Simulation summary

Crystal, Case, Theory, Remark, Transition-state energy above the adsorbed reactants [eV], Saddle-point energy relative to the reactant asymptote [eV], "Activation barrier for the reverse reaction, starting from the adsorbed products [eV]", Maximum rise in energy from any state to a later one on the full reaction and desorption profile [eV]
α-cristobalite SiO2(101) at a hydroxyl coverage of 4.9 nm⁻² (one OH per silanol Si), "reaction O-WF3(OH)2* + H2O → O-WF2(OH)3* + HF (co-reactant's ligand exchange; following O-H* + WF6 → O-WF5* + HF and then O-WF5* + H2O → O-WF4(OH)* + HF and then O-WF4(OH)* + H2O → O-WF3(OH)2* + HF; the grafted W is bonded to one O of the surface), 1.63 nm² supercell", rev-vdW-DF2//r2SCAN+rVV10, r2SCAN+rVV10 missed its lab check on barriers; a higher saddle may lie on the way, 1.03, 0.22, 0.44, 1.17